Simulation summary

Crystal  Case  Method  Remark  ΔE_ads relative to the clean surface (positive = weaker adsorption) [eV]
CH₃OH/Mo(110) with 2.3 EtCp nm⁻² preadsorbed  periodic surface cell of 1.75 square nanometres  RPBE//rev-vdW-DF2  the same calculation in rev-vdW-DF2 missed its lab check on clean surfaces; the clean surface's cell may differ in width; it binds differently on the clean surface  0.40
H₂O₂/Rh(111) with 1.9 EtCp nm⁻² preadsorbed  periodic surface cell of 1.57 square nanometres  optB88-vdW//rev-vdW-DF2  the same calculation in rev-vdW-DF2 missed its lab check on clean surfaces; an adsorbed state may be short-lived; the clean surface's cell may differ in width  -0.06
Ni(CH3CH(CH3)NCHCHNC(CH3)CH3)(iPr-dad) adsorbed on Ni/Si-terminated NiSi(111) precovered with 13.0 Si per nm²  1.54 nm² cell, iPr-dad: 1,4-diisopropyl-1,4-diazabutadiene  optB88-vdW//rev-vdW-DF2  the same calculation in rev-vdW-DF2 missed its lab check on clean surfaces; the surface itself rearranges; the search may have missed a lower arrangement of the layer; the clean surface was searched harder than the layer  1.21
CH3 adsorbed on Ru(10-15) precovered with 1.2 dmbd per nm²  1.69 nm² cell, dmbd: 2,3-dimethylbutadiene  rev-vdW-DF2  this method missed its lab check on clean surfaces; the clean surface's cell may differ in width  -0.01
NH₃ on Ir(211) with 1.6 preadsorbed MeCp ligands per nm²  periodic surface cell of 1.82 square nanometres  optB88-vdW//rev-vdW-DF2  the same calculation in rev-vdW-DF2 missed its lab check on clean surfaces; the clean surface's cell may differ in width  0.28
CO on Si-precovered (10.4 nm⁻²), Si-terminated NiSi₂(111)  periodic surface cell of 1.15 square nanometres  optB88-vdW//rev-vdW-DF2  the same calculation in rev-vdW-DF2 missed its lab check on clean surfaces; it binds differently on the clean surface  0.02
Si2H6 adsorbed on Si-terminated CoSi2(111) precovered with 2.7 Me-amd per nm²  1.49 nm² cell, Me-amd: N,N'-dimethylacetamidinate  RPBE//rev-vdW-DF2  the same calculation in rev-vdW-DF2 missed its lab check on clean surfaces; the layer has a lower arrangement that the search missed; the clean surface's cell may differ in width  -0.34
ScBr₃* on Al/Sc-terminated Al₃Sc(111) precovered with 5.2 C₂H₅/nm²  periodic surface cell of 1.16 square nanometres  r2SCAN+rVV10//rev-vdW-DF2  the same calculation in rev-vdW-DF2 missed its lab check on clean surfaces; it binds differently on the clean surface  1.89
Ni(Me-amd)2 adsorbed on Al/Ni-terminated NiAl(110) precovered with 5.5 C2H5 per nm²  1.64 nm² cell, Me-amd: N,N'-dimethylacetamidinate  RPBE//rev-vdW-DF2  the same calculation in rev-vdW-DF2 missed its lab check on clean surfaces; the layer rearranges into a lower form than its reference; it binds differently on the clean surface  1.43
IrCl3 adsorbed on Si-terminated IrSi(011) (axes b < a < c) precovered with 3.8 N(CH3)2 per nm²  1.57 nm² cell  optB88-vdW//rev-vdW-DF2  the same calculation in rev-vdW-DF2 missed its lab check on clean surfaces; the layer rearranges into a higher form than its reference, and a lower one may exist; an adsorbed state may be short-lived; it may split as it lands; a bond is so stretched that an adsorbate may be little more than its pieces  0.49
SiH2CH3 adsorbed on Co/Si-terminated CoSi(100) precovered with 2.6 acac per nm²  1.56 nm² cell, acac: acetylacetonate  RPBE//rev-vdW-DF2  the same calculation in rev-vdW-DF2 missed its lab check on clean surfaces; the clean surface's cell may differ in width  1.38
SiH₃SiHSiH₃ on Si-precovered (8.9 nm⁻²), Si-terminated Mo₃Si(110)  periodic surface cell of 1.35 square nanometres  r2SCAN+rVV10//rev-vdW-DF2  the same calculation in rev-vdW-DF2 missed its lab check on clean surfaces; an adsorbate has partly split  1.12